Calculated properties

* MoSTe, two-dimensional (2D) nanosheet: r2SCAN meta-GGA mean nearest-neighbour distance 2.527 Å, thickness between the outermost atoms 3.422 Å, cell length a 3.342 Å, mean bond length between the Mo site and its 3 nearest neighbours 2.407 Å
* Ge2SiN4 in Pm, +1.2% shear strain between [001] and [010]: DFT (PBEsol) mean nearest-neighbour distance 1.786 Å, shortest N–X distance (X in the first shell) 1.737 Å, longest N bond length in the first coordination shell 1.874 Å
* Fe4Pt5Ni7 intermetallic in P-4m2, [100], [001] shear strain component = +4.5%: DFT (PBEsol) mean nearest-neighbour distance 2.512 Å, shortest Ni–X distance (X in the first shell) 2.490 Å, longest Ni bond length in the first coordination shell 2.760 Å
* calcium tin zirconium oxide CaSnZr2O6 in P4/mmm, in the unit cell of PbSnZr2O6: DFT (PBEsol) mean nearest-neighbour distance 2.228 Å, mean bond length between the Ca site and its 12 nearest neighbours 2.884 Å
* cubic aluminium fluoride, +1.5% biaxial strain in (111), no Poisson relaxation: DFT (PBEsol) mean nearest-neighbour distance 1.822 Å, shortest Al–X distance (X in the first shell) 1.822 Å, longest Al bond length in the first coordination shell 1.822 Å
* trigonal tellurium in P3221, under an applied pressure of 1 GPa: PBE+D3(BJ) (remark: doubtful) mean nearest-neighbour distance 2.933 Å
* Al2Te3 in R3, +1.5% shear strain between [1-100] and [0001]: DFT (PBE) mean nearest-neighbour distance 2.602 Å, shortest Te–X distance (X in the first shell) 2.537 Å, longest Te bond length in the first coordination shell 3.016 Å
* TaW2N3 in R32, +3% biaxial strain in the (0001) plane, other dimensions held: r2SCAN meta-GGA mean nearest-neighbour distance 2.240 Å, shortest N–X distance (X in the first shell) 2.240 Å, longest N bond length in the first coordination shell 2.249 Å
* thallium(I) selenide, two-dimensional (2D) nanosheet: r2SCAN meta-GGA mean nearest-neighbour distance 3.024 Å, thickness between the outermost atoms 3.540 Å, cell length a 4.247 Å, mean bond length between the Se site and its 6 nearest neighbours 3.024 Å
* Mo2ReS5Se, sheet, -0.8% biaxial strain in its plane: DFT (PBE) mean nearest-neighbour distance 2.409 Å, thickness between the outermost atoms 3.273 Å, shortest Se–X distance (X in the first shell) 2.545 Å, longest Se bond length in the first coordination shell 2.547 Å
* K2Cd3Ga3 intermetallic in R3m: DFT (PBEsol) (remark: doubtful) mean nearest-neighbour distance 3.069 Å, c lattice constant 25.03 Å
* MoSe2TaTe2 in P3m1, +2.4% biaxial strain in (0001), no Poisson relaxation: rev-vdW-DF2 mean nearest-neighbour distance 2.661 Å, shortest Te–X distance (X in the first shell) 2.752 Å, longest Te bond length in the first coordination shell 2.810 Å